First-principles data

orthorhombic Ba2ZnAs2(110)/tetragonal InGaAs2(100) [zincblende (110)] heterostructure / r²SCAN+rVV10 with HSE06 band edges / valence band offset of Ba2ZnAs2 with respect to InGaAs2: 0.488 eV / conduction band offset of Ba2ZnAs2 with respect to InGaAs2: 1.05 eV